Q: What does ωB97M-V//r²SCAN+rVV10 give for the ligand transfer F* + AlCl(CH3)2 → Cl* + AlF(CH3)2, which hands Cl to a top Hf atom (originally bonded to 6 F) on HfF4(100) slab (1.52 nm² surface cell) (remark: r2SCAN+rVV10 missed its lab check on barriers; a higher saddle may lie on the way; a lower path may exist; a more strongly bound state lies off this path)?
A: The overall barrier (largest rise from any state to a later one, desorption included) is 1.82 eV.

Q: What does HSE06-D3(BJ)//r²SCAN+rVV10 give for the reaction O-Al(NMe2)2* + NH3 → O-Al(NH2)(NMe2)* + HNMe2 (co-reactant's ligand exchange; following O-H* + Al(NMe2)3 → O-Al(NMe2)2* + HNMe2; the grafted Al is bonded to one O and one OH of the surface) on α-cristobalite SiO2(101) surface with 4.9 single silanol groups/nm² (1.63 nm² supercell) (remark: r2SCAN+rVV10 missed its lab check on barriers; a higher saddle may lie on the way; the path ends above the lowest product, and the step's own rise may be far lower; the saddle covers only a later part of the step)?
A: The overall barrier (largest rise from any state to a later one, desorption included) is 1.87 eV.